First-principles data

In2HgZnF10 (No. 2) by DFT (PBEsol) => transverse sound velocity v_t of the polycrystalline aggregate 1.681 km/s, elastic-constant Debye temperature T_D 228.2 K